Calculated properties

SnV$_{3}$N (space group R-3c, #167) / r2SCAN / ρ$_{calc}$: 6.96 g cm⁻³ / cohesive energy of the solid: 5.02 eV/atom / total density of states (TDOS) at E$_{F}$: 0.316 per eV per atom
FeNi$_{2}$LiO$_{4}$ (space group I4/mmm, #139) / r2SCAN / ρ$_{calc}$: 5.74 g cm⁻³ / energy relative to competing phases: 2 meV atom⁻¹ / cohesive energy of the solid: 4.90 eV/atom
LiBiCl4 (space group I41/a) / r2SCAN / ρ$_{calc}$: 4.16 g cm⁻³ / energy relative to competing phases: 19 meV atom⁻¹ / cohesive energy of the solid: 2.95 eV/atom
Pd5InAs (space group P4/mmm) / r2SCAN / ρ$_{calc}$: 10.60 g cm⁻³ / energy relative to competing phases: -45 meV atom⁻¹ / cohesive energy of the solid: 4.21 eV/atom / total density of states (TDOS) at E$_{F}$: 0.15 per eV per atom
Sr9FeO10 (space group Cm) / r2SCAN+U / ρ$_{calc}$: 4.91 g cm⁻³ / energy relative to competing phases: 53 meV atom⁻¹
Mn$_{3}$Ba$_{2}$As$_{4}$ (space group Imm2, #44) / r2SCAN / ρ$_{calc}$: 5.59 g cm⁻³ / energy relative to competing phases: 9 meV atom⁻¹ / cohesive energy of the solid: 3.78 eV/atom / total density of states (TDOS) at E$_{F}$: 0.02 per eV per atom
CuF$_{4}$ (space group Cmce, #64) / r2SCAN / ρ$_{calc}$: 3.93 g cm⁻³ / cohesive energy of the solid: 2.63 eV/atom / total density of states (TDOS) at E$_{F}$: 0.514 per eV per atom
Cs2Li2HfTe4 (space group C222) / r2SCAN+rVV10 / ρ$_{calc}$: 4.82 g cm⁻³ / energy relative to competing phases: -14 meV atom⁻¹ / cohesive energy of the solid: 3.61 eV/atom
GaNiEr (space group Pnma, #62) / PBE / ρ$_{calc}$: 9.26 g cm⁻³ / energy relative to competing phases: -37 meV atom⁻¹ / total density of states (TDOS) at E$_{F}$: 0.62 per eV per atom
calcium metavanadate (CaV$_{2}$O$_{6}$) (space group C2/m, #12), NM calculation / r2SCAN / ρ$_{calc}$: 3.57 g cm⁻³ / cohesive energy of the solid: 5.97 eV/atom
Cd$_{3}$Mg$_{3}$Se$_{2}$S$_{4}$ (space group P-4m2, #115) / r2SCAN+rVV10 / ρ$_{calc}$: 3.89 g cm⁻³ / energy relative to competing phases: 39 meV atom⁻¹ / cohesive energy of the solid: 3.45 eV/atom
zinc-blende indium nitride / r2SCAN / ρ$_{calc}$: 6.85 g cm⁻³ / energy relative to competing phases: 13 meV atom⁻¹ / cohesive energy of the solid: 3.68 eV/atom / total density of states (TDOS) at E$_{F}$: 0.00 per eV per atom; vs experiment: density 6.97 g/cm³ (cubic, X-ray); InN (wurtzite, P63mc): cohesive energy 175 kcal/mol
Fe$_{2}$MnS$_{4}$ (space group Pc, #7) / r2SCAN / ρ$_{calc}$: 3.26 g cm⁻³ / energy relative to competing phases: 42 meV atom⁻¹ / cohesive energy of the solid: 4.15 eV/atom
Mn$_{2}$PO$_{3}$N (space group Cm, #8) / r2SCAN+rVV10 / ρ$_{calc}$: 3.68 g cm⁻³ / cohesive energy of the solid: 5.18 eV/atom
Th3Pt3As4 (space group P3m1) / r2SCAN+rVV10 / ρ$_{calc}$: 11.58 g cm⁻³ / energy relative to competing phases: 184 meV atom⁻¹ / cohesive energy of the solid: 6.09 eV/atom / total density of states (TDOS) at E$_{F}$: 0.60 per eV per atom
Zn$_{2}$NCl (space group R-3m, #166) / r2SCAN / ρ$_{calc}$: 5.57 g cm⁻³ / energy relative to competing phases: 266 meV atom⁻¹ / cohesive energy of the solid: 2.64 eV/atom
Tl3BrF2 (space group Cmcm) / PBEsol / ρ$_{calc}$: 7.22 g cm⁻³
HfCuGe (space group I4/mmm) / r2SCAN / ρ$_{calc}$: 10.96 g cm⁻³ / energy relative to competing phases: -64 meV atom⁻¹ / cohesive energy of the solid: 5.26 eV/atom / total density of states (TDOS) at E$_{F}$: 0.24 per eV per atom
Nb$_{9}$Se (space group C2/m, #12) / r2SCAN+rVV10 / ρ$_{calc}$: 8.53 g cm⁻³ / energy relative to competing phases: 39 meV atom⁻¹ / cohesive energy of the solid: 6.52 eV/atom / total density of states (TDOS) at E$_{F}$: 0.84 per eV per atom
Hf5NiSb3 (space group P63/mcm) / r2SCAN+rVV10 / ρ$_{calc}$: 12.31 g cm⁻³ / energy relative to competing phases: -1 meV atom⁻¹ / cohesive energy of the solid: 5.80 eV/atom / total density of states (TDOS) at E$_{F}$: 0.59 per eV per atom
LaAgCd2Te4 (space group P3m1) / r2SCAN+rVV10 / ρ$_{calc}$: 5.96 g cm⁻³ / energy relative to competing phases: 47 meV atom⁻¹ / cohesive energy of the solid: 3.34 eV/atom
PtCuAl3 (space group P3m1) / PBE / ρ$_{calc}$: 7.15 g cm⁻³ / energy relative to competing phases: 22 meV atom⁻¹ / cohesive energy of the solid: 4.47 eV/atom / total density of states (TDOS) at E$_{F}$: 0.20 per eV per atom
potassium manganese chloride (KMnCl$_{3}$) (space group Pnma, #62) / r2SCAN+rVV10 / ρ$_{calc}$: 2.81 g cm⁻³ / energy relative to competing phases: -23 meV atom⁻¹ / cohesive energy of the solid: 3.63 eV/atom; vs experiment: KMnCl3 (tetragonal perovskite): density 2.67 g/cm³ (flotation in toluene)
RuUSi (space group Pnma, #62) / r2SCAN / ρ$_{calc}$: 11.50 g cm⁻³ / energy relative to competing phases: 20 meV atom⁻¹ / cohesive energy of the solid: 6.15 eV/atom / total density of states (TDOS) at E$_{F}$: 0.78 per eV per atom